First-principles data

monoclinic AgBiO2 in P21/m, No. 11 by r2SCAN → net magnetization 0.0 μB/atom
hexagonal Ti6Si2C in P-62m, No. 189 by phonons alone in r²SCAN, at 300 K → electronic mean free path ℓ at room temperature calculated with r²SCAN 10.5 nm
Na2Ca2N in P-3m1 by r2SCAN → electrical resistivity due to phonon scattering at room temperature along the least resistive direction 4.04 micro-ohm cm
MoTc4Si3 in Cmcm by linear response in r²SCAN → electron-phonon coupling constant λ 0.53